DFT results

Calculations on the reaction O-Hf(NEtMe)3* + OH → O-Hf(NEtMe)2(OH)* + NEtMe (ligand's substitution by a radical; following O-H* + Hf(NEtMe)4 → O-Hf(NEtMe)3* + HNEtMe; the grafted Hf is bonded to two O of the surface) on hydroxylated HfO$_2$ (monoclinic) (-111), 2.3 terminal + 2.3 bridging OH/nm^2 (in-plane supercell area 1.31 nm²) with r2SCAN+rVV10 yield a Hf–O distance for the bond formed in the reaction, in the product of 2.07 Å.